AlNiY4 (P2_1/m, No. 11); r2SCAN; absolute value of eQV_zz/h at the aluminum nucleus: 3.48 MHz; maximum aluminum nuclear quadrupole resonance (NQR) frequency: 0.961 MHz
TiMn2B2 (I4/mmm); r2SCAN; absolute value of eQV_zz/h at the manganese nucleus: 35.5 MHz; maximum manganese nuclear quadrupole resonance (NQR) frequency: 10.7 MHz; electric field gradient V_zz at B: -0.47 ×10²¹ V/m²; EFG asymmetry parameter η at the B site: 0.00; absolute value of eQV_zz/h at the boron nucleus: 0.462 MHz; maximum boron nuclear quadrupole resonance (NQR) frequency: 0.231 MHz
Bi2CuFr5 (R-3m, No. 166); r²SCAN+rVV10; absolute value of eQV_zz/h at the bismuth nucleus: 21.9 MHz; maximum bismuth nuclear quadrupole resonance (NQR) frequency: 3.65 MHz
MgMnO6Te (P-31c, No. 163); r²SCAN+U; absolute value of eQV_zz/h at the manganese nucleus: 4.70 MHz; maximum manganese nuclear quadrupole resonance (NQR) frequency: 1.41 MHz; electric field gradient V_zz at Te: 4.28 ×10²¹ V/m²; EFG asymmetry parameter η at the Te site: 0.02; electric field gradient V_zz at O: -10.8 ×10²¹ V/m²; EFG asymmetry parameter η at the O site: 0.66
Ga4PdSr2Zn3 (P-4m2, No. 115); r2SCAN; absolute value of eQV_zz/h at the palladium nucleus: 57.3 MHz; maximum palladium nuclear quadrupole resonance (NQR) frequency: 17.2 MHz
GaHS2 (Pna2_1, No. 33); r2SCAN; absolute value of eQV_zz/h at the hydrogen nucleus: 0.131 MHz; maximum hydrogen nuclear quadrupole resonance (NQR) frequency: 0.100 MHz
CaRh4Sn3Sr2 (P-4m2, No. 115); r2SCAN; absolute value of eQV_zz/h at the calcium nucleus: 3.31 MHz; maximum calcium nuclear quadrupole resonance (NQR) frequency: 0.710 MHz
CuKO8Re2 (P-3, No. 147); r2SCAN; absolute value of eQV_zz/h at the copper nucleus: 2.35 MHz; maximum copper nuclear quadrupole resonance (NQR) frequency: 1.18 MHz; electric field gradient V_zz at Re: 8.61 ×10²¹ V/m²; EFG asymmetry parameter η at the Re site: 0.00; absolute value of eQV_zz/h at the rhenium nucleus: 404 MHz; maximum rhenium nuclear quadrupole resonance (NQR) frequency: 121 MHz
K2Sc2NpS6 (C2/m); r²SCAN+rVV10; absolute value of eQV_zz/h at the scandium nucleus: 2.37 MHz; maximum scandium nuclear quadrupole resonance (NQR) frequency: 0.501 MHz
C10H15Cl2CrO (P-1, No. 2); r²SCAN+rVV10; absolute value of eQV_zz/h at the oxygen nucleus: 3.55 MHz; maximum oxygen nuclear quadrupole resonance (NQR) frequency: 1.06 MHz
C2CaO6Rb2 (R-3m, No. 166); r2SCAN; absolute value of eQV_zz/h at the calcium nucleus: 1.19 MHz; maximum calcium nuclear quadrupole resonance (NQR) frequency: 0.255 MHz; electric field gradient V_zz at C: 3.06 ×10²¹ V/m²; EFG asymmetry parameter η at the C site: 0.00; electric field gradient V_zz at O: -12.5 ×10²¹ V/m²; EFG asymmetry parameter η at the O site: 0.99
BeZnGe2As4 (I-4); r2SCAN; absolute value of eQV_zz/h at the zinc nucleus: 0.909 MHz; maximum zinc nuclear quadrupole resonance (NQR) frequency: 0.273 MHz; electric field gradient V_zz at As: -19.6 ×10²¹ V/m²; EFG asymmetry parameter η at the As site: 0.70; absolute value of eQV_zz/h at the arsenic nucleus: 147 MHz; maximum arsenic nuclear quadrupole resonance (NQR) frequency: 79.5 MHz